Compound, Space group, Functional, ρ × λ (worst axis) [×10⁻¹⁶ Ω m²]
TiGa2, I41/amd, DFT (r2SCAN), 31.4